Computed values

H2 molecule at an interstitial site in amorphous InGaZnO with an In:Ga:Zn ratio of 3:1:1 by HSE06 (remark: a learned potential made the glass; not checked against measurements) => H2 dissociation barrier standard deviation (lowest single hop to M–H + OH, over sites next to voids, defect charge 0) 0.19 eV, σ of the lowest single-hop migration energy Em of H2 over void-adjacent sites (q = 0) 0.56 eV
2H-MoS2 (P63/mmc) with V on 4.17% of the Mo sites (7.7×10²⁰ cm⁻³), bulk layered crystal, periodic array of neutral dopants, at the undoped r2SCAN+rVV10 lattice, no spin-orbit coupling by LAK on r2SCAN+rVV10 geometries (remark: not checked against measurements) => ratio of free-hole concentration to dopant concentration 1
surface reaction MoCl2* + H* ⟶ MoCl* + HCl* on the Mo(110) slab by rev-vdW-DF2 (remark: this method puts whole depositions too far uphill) => reaction energy with each species adsorbed separately 2.53 eV
free-standing brookite TiO2(001) slab with 6 cation layers, planes indexed using lattice constants 9.2, 5.4, 5.1 Å, surface oxygen replaced by NH, 2 on each face of the 50 Å² cell by r2SCAN+rVV10 (remark: not checked against measurements) => surface stress component parallel to the 5.44 Å lattice vector (positive = tensile) 1.83 N/m, surface stress f⊥ (perpendicular to the 5.44 Å cell edge, positive for tension) -0.49 N/m, unsigned shear surface stress along the cell's 5.44 Å side 0.37 N/m
the aqueous cleavage of the Si-As bond of SiH2(OH)-AsH2 (a cluster model of arsenic-doped silicon) by HF2⁻, 3 further explicit waters, etchant at 1 mol/L, associative path by DLPNO-CCSD(T)/CBS//B3LYP-D4 plus ωB97M-V/SMD solvation (remark: this method missed its lab check) => ΔGRC relative to isolated reactants (T = 25 °C) 25.6 kJ mol⁻¹, G(TS1) − G(separated reactants) for Si–F formation at 25 °C 49.9 kJ mol⁻¹, ΔG(INT) vs. separated reactants (adduct, 25 °C) 37.6 kJ mol⁻¹, Gibbs free energy of TS2 (Si–As bond cleavage with H transfer) relative to the separated reactants at 25 °C 38.6 kJ mol⁻¹, free energy of the product complex with respect to the isolated reactants at 25 °C -75.6 kJ mol⁻¹
a single C adatom on bare tetragonal W2N(001), of the β-Mo2N type by RPBE (remark: not checked against measurements; the adatom is metastable, as it's lower once it enters or rearranges the surface; the surface is metastable, as it has a lower form) => energy change on adsorbing an isolated atom on the surface (negative if bound) -7.393 eV
m-hafnium oxide, substitutional Ni impurity at the Hf site (Ni_Hf), spin-1 center in the +2 charge state, symmetry close to C1 by PBEsol on HSE06 geometries (remark: a lower, rearranged state exists) => summed spin population Σρ(Hf) -0.06 electrons, summed spin population Σρ(Ni) 0.01 electrons, summed spin population Σρ(O) 2.05 electrons
amorphous AlN, one Ne atom, at one cell's bottleneck, in a ring of 4 Al and 4 N atoms, centred 1.68 Å from the nearest atom of the undisturbed glass, closest contact Ne to Al 2.04 Å, at the transition state by r2SCAN+rVV10 (remark: a learned potential made the glass; bonds of the glass change) => Bader topological charge of Ne -0.12 e, maximum host-atom displacement 1.07 Å, strain energy stored in the glass 1.14 eV, locked-in strain energy following removal of the guest species 0.42 eV
amorphous InGaZnO4 (a-InGaZnO4), Zn atom (neighbours O at 1.91, 1.93, 1.96 and 2.03 Å; nearest metal Ga at 2.92 Å), quenched sample no. 3, free of defects by r2SCAN ΔSCF (remark: not checked against measurements; a learned potential made the glass) => Zn 2p BE shift vs. mean Zn BE of the defect-free film -0.41 eV
silylation channel of the gas-phase WBr5 + SiH4 reaction leading to W(SiH3)Br4 + HBr by PBE0-D3(BJ)//ωB97X-D3(BJ) (remark: not checked against measurements; strong spin-orbit coupling is left out) => enthalpy change from reactants to products at 298 K 62.6 kJ mol⁻¹
gaseous SnH3(OMe), name: trihydrido(methoxo)tin by ωB97M-V//ωB97X-D3(BJ) (remark: not checked against measurements; the ion is at best metastable) => adiabatic EA -0.01 eV, first VDE of the corresponding monoanion 1.58 eV
the reaction cyclo[CH(O)CH2CH2CHCHCH]* + O* → cyclo[CCH(O)CH2CH2CHCH]* + OH* on Ru(10-11) by harmonic transition-state theory on r2SCAN+rVV10//rev-vdW-DF2 (remark: the same calculation in rev-vdW-DF2 missed its lab check on barriers) => log10 of the forward rate constant in s⁻¹ at 200 °C, per site at unit coverages 0.2, log10 of the forward rate constant in s⁻¹ at 300 °C, per site at unit coverages 2.5, log10 of the forward rate constant in s⁻¹ at 400 °C, per site at unit coverages 4.1, common logarithm of the rate constant of the back reaction in s⁻¹ per site, at 300 °C and unit coverages 3.9
non-crystalline Al2O3, reaction Al-O + H2 → Al-H + H-O of one molecule with one Al-O bond, for one representative 1.79 Å Al–O bond, attacked Al coordinated by 5 O, leaving O by 3 Al, at 121° and 129° to the breaking bond by r2SCAN+rVV10 (remark: barely checked against measurements; a learned potential made the glass; probably about 0.2 eV too low, to judge by coupled cluster on molecules; the search is unsure in glasses with a metal; includes the molecule's move from another atom, where it may react more easily; the attacked bond doesn't fully break; a higher saddle may lie on the way) => reaction barrier measured from the molecule's most stable state beside the bond 1.65 eV
β-Si3N4(0001) with 6.0 NH2 and 6.0 NH per nm², etch step (*N)2(*NH)Si(NH2) + HBr(g) → (*N)2(*NH)SiBr + NH3(g) (HBr replacing NH2), 1.50 nm² cell by HSE06-D3(BJ)//r2SCAN+rVV10 (remark: not checked against measurements) => reaction energy from the separated reactants to the separated products -0.50 eV, reaction energy to the adsorbed products, referenced to the separated reactants, excluding desorption -0.78 eV, desorption energy (E_des) of the gas-phase product 0.27 eV
gas-phase reaction SiEtCl3 → SiEtCl2 + Cl by PBE0-D3(BJ) => bond dissociation energy at 298 K (as an enthalpy) 456.4 kJ mol⁻¹, reaction entropy at 298 K and 1 bar 141 J/(mol K)
gas-phase dissociative ionization e⁻ + GaMe(NMe2)2 → Ga(NMe2)2⁺ + CH3 + 2 e⁻ by PBE0-D3(BJ)//ωB97X-D3(BJ) (remark: not checked against measurements) => thermochemical threshold Eth(0 K) 9.41 eV
elementary step SiHCl2* + * → SiHCl* + Cl* on C54-TiSi2(111) with Si termination by harmonic transition-state theory on r2SCAN+rVV10//rev-vdW-DF2 (remark: the same calculation in rev-vdW-DF2 missed its lab check on barriers) => base-10 logarithm of the forward reaction rate constant in s⁻¹ at 200 °C 10.5, base-10 logarithm of the forward reaction rate constant in s⁻¹ at 300 °C 10.8, base-10 logarithm of the forward reaction rate constant in s⁻¹ at 400 °C 11.1, common logarithm of the rate constant of the back reaction in s⁻¹ per site, at 300 °C and unit coverages 9.8
methylated amorphous SiO2 (a model of SiOCH), with 2.8 Si-CH3 and 1.4 OH per nm², FC6H4NH2 adsorbed, 1.45 nm² cell by optB88-vdW//r2SCAN+rVV10 (remark: not checked against measurements; one patch of a glass that a learned potential made; the slab may have a lower form) => molecular adsorption energy (negative if bound) -1.15 eV
isolated Zn⁰–Zn⁰ atom pair, lowest-lying state found, classical elastic scattering, repulsive part of the interaction, vs. relative kinetic energy by scalar-relativistic LDA (remark: not checked against measurements) => momentum transfer cross-section σmt at a collision energy of 100 eV 3.61 Å², momentum transfer cross-section σmt at a collision energy of 300 eV 2.28 Å², momentum transfer cross-section σmt at a collision energy of 1000 eV 1.22 Å², momentum transfer cross-section σmt at a collision energy of 3000 eV 0.615 Å²
the gas-phase ligand exchange Rh(CH2CHCH2)(CO)2 + BH3 → RhH(CO)2 + BH2CH2CHCH2 by ωB97X-D3(BJ) => entropy of reaction at 298 K and 1 bar 50.3 J/(mol K), zero-point energy difference (products minus reactants) 2.4 kJ mol⁻¹
diffusion of the Ru self-interstitial along the Σ3 (111)[1-10] symmetric tilt grain boundary in CsCl-type RuAl by PBEsol (remark: not checked against measurements) => migration energy along [1-10] 2.08 eV, migration energy along [11-2] 2.08 eV, lowest-direction migration energy relative to bulk 2.01 eV, migration barrier in the easiest direction minus the bulk's, plus the segregation energy -2.43 eV
amorphous Ta2O5 with 4.7 OH per nm², reaction O-H* + MoOF4 → O-MoOF3* + HF, 1.27 nm² cell, gas at 10 Pa by transition-state theory on optB88-vdW//r2SCAN+rVV10 (remark: not checked against measurements; one patch of a glass that a learned potential made; the slab has a lower form; with estimated vibrations) => EA (Arrhenius) for volatile product desorption at 250 °C 0.63 eV, lg(k_des/s⁻¹) for gaseous product desorption, T = 250 °C 11.3
the gas-phase dissociative ionization e⁻ + Sn(vinyl)4 → Sn(vinyl)3 + C2H3⁺ + 2 e⁻ by PBE0-D3(BJ)//ωB97X-D3(BJ) (remark: not checked against measurements) => thermochemical threshold Eth(0 K) 11.83 eV
the Al vacancy on Al-terminated Cmmm Al2Ti(001), ideal cut, lowest-energy termination, with the a axis shorter than b by r2SCAN + transition-state theory with r2SCAN vibrations (remark: this method missed its lab check on pure metals' adatoms; uses lower magnetic states in which it wasn't relaxed; this ideal face wouldn't be stable in equilibrium) => log10 of the [100]-direction defect diffusion coefficient in cm²/s at 300 °C -5.9, log10 of the surface mass-transport diffusivity δD (cm³/s) at 100 °C along [100], stoichiometric crystal -23.4, log10 of the surface mass-transport diffusivity δD (cm³/s) at 300 °C along [100], stoichiometric crystal -18.9, log10 of the surface mass-transport diffusivity δD (cm³/s) at 400 °C along [100], stoichiometric crystal -17.6